Computed values

PBE predicts that rock salt InAs (Fm-3m) has an electronic density of states near the Fermi level (within about 0.2 eV) of 0.612 states/eV per atom, an average Fermi velocity of 8.016 10⁵ m/s, a Hill shear modulus of 25.66 GPa, a Hill-averaged Young's modulus of 67.53 GPa and an energy relative to wurtzite of 186.8 meV/atom. When InAs (F-43m) is measured, the shear modulus is 28 GPa and the Young's modulus is 74 GPa. HSE03 predicts that In6AlAs7 (Cm) has a theoretical Eg^dir of 0.520 eV.